First-principles data

Formula & Case & Theory & Remark & Result \\
\hline
the gas-phase dissociative electron attachment e⁻ + Ir(MeCp)(chd) → Ir(chd)⁻ + MeCp & chd: 1,3-cyclohexadiene & PBE0-D3(BJ)//ωB97X-D3(BJ) & not checked against measurements & E$_{th}$ (thermochemical, 0 K) 4.75 eV \\
adsorbate-free Rh(111) & N atom (bonded to 2 C, and to Rh of the surface) of intact adsorbed pyridine, adsorbed at a surface density of 1.01 × 10¹⁴ per cm² & RPBE ΔSCF on r²SCAN+rVV10 geometries & its lab check passed, but had no case like this & E$_B$(N 1s) (E$_F$ = 0, calibrated to one experimental line) 397.78 eV \\
GaAs (F-43m) with Se replacing 3.12% of the As atoms (6.9×10²⁰ cm⁻³) & periodic charge-neutral doping, pristine r2SCAN lattice constants, SOC not included & LAK on r²SCAN geometries & not checked against measurements & conduction valley offset ΔE$_L$ from the band edge (undoped host) 0.269 eV; shift of the L-point conduction band valley relative to E$_C$ after doping 0.069 eV \\
gaseous IrF3Cl & name: chlorotrifluoroiridium & ωB97X-D3(BJ) & - & ZPE 0.219 eV; lowest harmonic vibrational frequency 90 cm^-1; highest ν$_{harm}$ 719 cm^-1 \\